compound & symmetry & system & theory & remark & result \\
\hline
Zn3Al2S5Se & R3 & - & PET-OMat-S (machine-learned potential) & - & Voigt–Reuss–Hill shear modulus 26.78 GPa; E$_{VRH}$ 67.50 GPa; c$_{11}$ 78.45 GPa; c$_{12}$ 29.90 GPa; c$_{13}$ 24.74 GPa; c$_{33}$ 109.7 GPa \\
CsCuSe & No. 194 & on the lattice of TlCuSe & r2SCAN & - & Voigt–Reuss–Hill shear modulus 35.20 GPa; E$_{VRH}$ 91.69 GPa; c$_{11}$ 126.2 GPa; c$_{12}$ 58.40 GPa; c$_{13}$ 56.41 GPa \\
TiWAs & No. 189 & - & MACE-MPA-0 (machine-learned potential) & - & Voigt–Reuss–Hill shear modulus 67.99 GPa; E$_{VRH}$ 185.2 GPa; c$_{11}$ 322.2 GPa; c$_{12}$ 205.0 GPa; c$_{13}$ 169.8 GPa; c$_{33}$ 286.3 GPa \\
Fe$_{4}$Ga$_{3}$Ge & No. 146 & - & MACE-MPA-0 (machine-learned potential) & - & Voigt–Reuss–Hill shear modulus 39.90 GPa; E$_{VRH}$ 109.1 GPa; c$_{11}$ 185.5 GPa; c$_{12}$ 115.4 GPa; c$_{13}$ 108.2 GPa; c$_{33}$ 199.4 GPa \\
Rb$_{2}$AgAuH$_{6}$ & No. 139 & - & PBEsol & - & Voigt–Reuss–Hill shear modulus 12.06 GPa; E$_{VRH}$ 29.51 GPa; c$_{11}$ 34.56 GPa; c$_{12}$ 4.12 GPa; c$_{13}$ 13.28 GPa \\
LaHfBiO$_{6}$ & No. 149 & - & PBEsol & - & Voigt–Reuss–Hill shear modulus 48.57 GPa; E$_{VRH}$ 129.0 GPa; c$_{11}$ 225.3 GPa; c$_{12}$ 120.5 GPa; c$_{13}$ 90.06 GPa \\
VRu$_{8}$ & No. 139 & - & PET-OMat-S (machine-learned potential) & - & Voigt–Reuss–Hill shear modulus 137.1 GPa; E$_{VRH}$ 353.3 GPa; c$_{11}$ 493.8 GPa; c$_{12}$ 120.1 GPa; c$_{13}$ 220.2 GPa; c$_{33}$ 394.9 GPa \\
Mn$_{2}$V$_{3}$GaS$_{8}$ & No. 166 & - & r2SCAN & not the ground state & Voigt–Reuss–Hill shear modulus 27.14 GPa; E$_{VRH}$ 73.65 GPa; c$_{11}$ 123.7 GPa; c$_{12}$ 68.50 GPa; c$_{13}$ 58.14 GPa; c$_{33}$ 157.7 GPa \\
ordered ZnTe$_{0.5}$S$_{0.25}$Se$_{0.25}$ & No. 8 & - & PET-MAD-S 1.6 (machine-learned potential) & - & Voigt–Reuss–Hill shear modulus 27.06 GPa; E$_{VRH}$ 69.77 GPa; Poisson's ratio (Voigt–Reuss–Hill average) 0.289; longitudinal wave velocity of the polycrystalline aggregate 4.163 km/s; v$_{t}$ (polycrystal) 2.266 km/s; Θ$_{D}$ (elastic) 258.3 K \\
Pb$_{3}$Si & No. 51 & - & MACE-MPA-0 (machine-learned potential) & - & Voigt–Reuss–Hill shear modulus 4.91 GPa; E$_{VRH}$ 14.07 GPa; Poisson's ratio (Voigt–Reuss–Hill average) 0.432; longitudinal wave velocity of the polycrystalline aggregate 2.340 km/s; v$_{t}$ (polycrystal) 0.810 km/s; Θ$_{D}$ (elastic) 83.03 K \\
K2AgF3 & P-3m1 & - & PET-MAD-S 1.6+D3(BJ) (machine-learned potential) & - & Voigt–Reuss–Hill shear modulus 11.54 GPa; E$_{VRH}$ 32.01 GPa; c$_{11}$ 64.93 GPa; c$_{12}$ 38.99 GPa; c$_{13}$ 40.56 GPa; c$_{33}$ 56.35 GPa \\
ZrFe$_{2}$Sn & No. 225 & on the lattice of ZrRu2Sn & PET-OMat-S (machine-learned potential) & - & Voigt–Reuss–Hill shear modulus 61.52 GPa; E$_{VRH}$ 152.2 GPa; c$_{11}$ 177.2 GPa; c$_{12}$ 55.92 GPa; c$_{44}$ 62.09 GPa; Poisson's ratio (Voigt–Reuss–Hill average) 0.237 \\